DFT results

Mg and Hf co-doped wurtzite AlN (16.7% and 16.7% of cation sites, respectively), (0001) film, -2% biaxial strain, Al32Mg8Hf8N48 SQS cell, homogeneous polarization switching via the h-BN-like structure / PBEsol (remark: not checked against measurements) / polarisation switching barrier: 366.1 meV per formula unit / relative energy of the reversed state (initial state = 0, dopants not redistributed): -5.7 meV per formula unit / spontaneous polarization P_s (half the switched charge along c): 127.6 μC/cm2
niobium monocarbide (NbC) in Fm-3m, no. 225, Be diffusion by exchange with a vacancy, substituting for Nb, as a complex with a vacant Nb site / PBEsol on r²SCAN geometries (remark: the same calculation in r2SCAN missed its lab check; the ideal crystal is unstable in this method) / activation energy for diffusion with a frozen-in vacancy concentration: 3.22 eV